Calculated properties

monoclinic ScBi2Se3SCl (space group Cm) by DFT (LDA) (remark: doubtful: it includes the strain energy of another functional's geometry) => mixing enthalpy with respect to C2/m ScBi2S4Cl and C2/m ScBi2Se4Cl -1.405 meV per atom
monoclinic ScBi2Se2S2Cl (space group Cm) by hybrid DFT (HSE06) (remark: doubtful: it includes the strain energy of another functional's geometry) => mixing enthalpy with respect to C2/m ScBi2S4Cl and C2/m ScBi2Se4Cl 4.187 meV per atom